Crystal & System & Method & Net spin moment of the cell [μB] & Largest spin moment on one atom [μB] \\
\hline
scheelite HfGeO$_{4}$ & Ba$_{\mathrm{Hf}}$ center, 1 out of 4 & GGA-PBEsol & 2 & 0.197 \\